At the r2SCAN+rVV10 level, a shorted capacitor of polar (Pca21) Hf0.5Zr0.5O2 (001) between Mo(110) electrodes (8 cation planes thick, ordered alloy, bcc Mo strained to fit the film, abrupt single-domain model, polarization counted from cubic fluorite, with 1/6 O added for each outermost cation at its top interface, polarized away from the top interface, at the interface that the polarization points away from) (remark: not checked against measurements) shows a density of atomic contacts across the interface between film-side Hf and electrode-side Mo of 13.9 per nm², a d_min(Hf_film–Mo_electrode) of 2.99 Å and an average length of interfacial contacts between Hf atoms of the film and Mo atoms of the electrode of 3.57 Å.